First-principles data

α-cristobalite SiO2(101) surface with 4.9 Si-CH3 groups per nm², O atom (in O3; bonded to O, and to C of the surface) of reacted O3 (turned into CH3O3 (with CH3 from the slab, on Si)), surface coverage 0.61 nm⁻² | r²SCAN ΔSCF on r²SCAN+rVV10 geometries (remark: its lab check passed, but had no case like this; other products may be lower; less sure, as electrons probably drifted into a level that the hole pulls down) | core-level O 1s binding energy (from the vacuum level of the adsorbate-free surface, calibrated to one measured line): 539.02 eV | core-level O 1s binding-energy shift (relative to the substrate's own line): 2.20 eV | final-state (screening) part of the O 1s shift (relative to the substrate's own line): -0.24 eV